## orthorhombic Ti₃Nb(010) in Amm2, No. 38, film 9.5 angstroms in thickness
vdW-DF-cx results
remark: doubtful: it includes the strain energy of another functional's geometry
specific surface energy: 2.3 J/m2

## tetragonal SnPbTi₂O₆ in I4mm, No. 107
MACE-MPA-0 (machine-learned potential) results
polycrystalline shear wave velocity: 2.542 km s⁻¹
elastic Debye temperature θD: 345.1 K

## orthorhombic lead dioxide(001) in Pnma, No. 62, film 11.3 angstroms in thickness
LDA results
E_vac − E_CBM: 7.7 eV

## Pd3Se4 in C2/m, (001) surface, 11.1 Å film
r²SCAN+D3(BJ) results
specific surface energy: 1.2 J/m2